Simulation summary

MgZr2Ir2 [Immm]; r2SCAN; volume-normalized absorption cross section of a small nanosphere in water (400–700 nm): 13 μm²/μm³; volume-normalized absorption cross section of a small nanosphere in water (700–1350 nm): 5.8 μm²/μm³
K3Mn4F12 [Im-3m]; r2SCAN+U; volume-normalized absorption cross section of a small nanosphere in water (400–700 nm): 0.43 μm²/μm³; volume-normalized absorption cross section of a small nanosphere in water (700–1350 nm): 8.0 μm²/μm³
Mg2Pd5Au [Pbam]; r2SCAN; volume-normalized absorption cross section of a small nanosphere in water (400–700 nm): 18 μm²/μm³; volume-normalized absorption cross section of a small nanosphere in water (700–1350 nm): 6.5 μm²/μm³
Sr5PdAu2 [I4/mcm]; r2SCAN; volume-normalized absorption cross section of a small nanosphere in water (400–700 nm): 42 μm²/μm³; volume-normalized absorption cross section of a small nanosphere in water (700–1350 nm): 5.5 μm²/μm³
LaAuSi [Immm]; r2SCAN; volume-normalized absorption cross section of a small nanosphere in water (400–700 nm): 18 μm²/μm³; volume-normalized absorption cross section of a small nanosphere in water (700–1350 nm): 6.4 μm²/μm³
HfTi4Zn [P4/mmm]; r2SCAN; volume-normalized absorption cross section of a small nanosphere in water (400–700 nm): 16 μm²/μm³; volume-normalized absorption cross section of a small nanosphere in water (700–1350 nm): 4.7 μm²/μm³
Li2BaSi [Pmmn]; r2SCAN; volume-normalized absorption cross section of a small nanosphere in water (400–700 nm): 14 μm²/μm³; volume-normalized absorption cross section of a small nanosphere in water (700–1350 nm): 2.8 μm²/μm³
Ti2CoB2 [Cmmm]; r2SCAN; volume-normalized absorption cross section of a small nanosphere in water (400–700 nm): 10 μm²/μm³; volume-normalized absorption cross section of a small nanosphere in water (700–1350 nm): 5.8 μm²/μm³
Ti2RhPd [P4/mmm]; r2SCAN; volume-normalized absorption cross section of a small nanosphere in water (400–700 nm): 14 μm²/μm³; volume-normalized absorption cross section of a small nanosphere in water (700–1350 nm): 5.0 μm²/μm³
TiRhPtAu [I-4m2]; r2SCAN; volume-normalized absorption cross section of a small nanosphere in water (400–700 nm): 6.9 μm²/μm³; volume-normalized absorption cross section of a small nanosphere in water (700–1350 nm): 3.6 μm²/μm³
NbV2Sn [P4/mmm]; r2SCAN; volume-normalized absorption cross section of a small nanosphere in water (400–700 nm): 10 μm²/μm³; volume-normalized absorption cross section of a small nanosphere in water (700–1350 nm): 3.0 μm²/μm³
TiV2Ir9 [P4/mmm]; r2SCAN; volume-normalized absorption cross section of a small nanosphere in water (400–700 nm): 6.0 μm²/μm³; volume-normalized absorption cross section of a small nanosphere in water (700–1350 nm): 2.4 μm²/μm³
Sr2Pd4ZnGe3 [P-4m2]; r2SCAN; volume-normalized absorption cross section of a small nanosphere in water (400–700 nm): 34 μm²/μm³; volume-normalized absorption cross section of a small nanosphere in water (700–1350 nm): 5.3 μm²/μm³
ReGa3 [P42/mnm]; r2SCAN; volume-normalized absorption cross section of a small nanosphere in water (400–700 nm): 8.9 μm²/μm³; volume-normalized absorption cross section of a small nanosphere in water (700–1350 nm): 3.7 μm²/μm³
BaRhGa4 [Pmma]; r2SCAN; volume-normalized absorption cross section of a small nanosphere in water (400–700 nm): 15 μm²/μm³; volume-normalized absorption cross section of a small nanosphere in water (700–1350 nm): 6.3 μm²/μm³
Zr2Pd2Zn [P4/mbm]; r2SCAN; volume-normalized absorption cross section of a small nanosphere in water (400–700 nm): 14 μm²/μm³; volume-normalized absorption cross section of a small nanosphere in water (700–1350 nm): 5.4 μm²/μm³